Formula, Symmetry, Case, Functional, "Distance from the W atom to its nearest neighbour, S (charge 0) [Å]"
1T-HfS2, P-3m1, interstitial W, HSE, 2.49